With BLYP, we obtain for Hf$_2$AgLiSc$_2$Se$_8$ [Imm2] a conduction-band effective mass of 0.48 m_0. With r²SCAN, we obtain for Fe substituting for Pt in SrMg2Pt [R3m] (1 in 8) a unit-cell parameter a of 4.660 Å, a length of lattice vector c of 16.97 Å, an average of the 7 shortest interatomic distances from the doping site of 2.892 Å and a relative variation of the volume per atom of 0.826 %.